Ca2Ta5O9 (No. 123)
functional: r²SCAN
density: 9.28 g/cm³
energy relative to competing phases: 124 meV/atom
cohesive energy of the solid: 7.04 eV per atom
total density of states (TDOS) at E_F: 0.14 per eV per atom

strontium aluminate (SrAl2O4) (No. 5)
functional: r²SCAN
density: 3.54 g/cm³
energy relative to competing phases: 14 meV/atom
cohesive energy of the solid: 6.21 eV per atom

Gd3CuO6 (P-1)
functional: r²SCAN+U+rVV10
density: 7.93 g/cm³
energy relative to competing phases: 23 meV/atom

Y5Ni2Bi (I4/mcm)
functional: r²SCAN
density: 6.39 g/cm³
energy relative to competing phases: 24 meV/atom
cohesive energy of the solid: 4.50 eV per atom
total density of states (TDOS) at E_F: 0.85 per eV per atom